Task: estimate the r²SCAN+rVV10 result for trigonal MgTaSbO6 (P3, no. 143).
Answer: volume 11.3 Å3/atom

Q: What does r2SCAN give for trigonal ordered Sn0.25Ge0.5Si0.25 (P-3, no. 147)?
A: The volume is 24.9 Å3/atom.

Q: What does r2SCAN give for orthorhombic Y2MnRh4B4 (Fmmm, no. 69)?
A: The volume is 13.2 Å3/atom.

Q: What does r2SCAN give for Na3TbHfO5 (P4/nmm)?
A: The volume is 14.3 Å3/atom.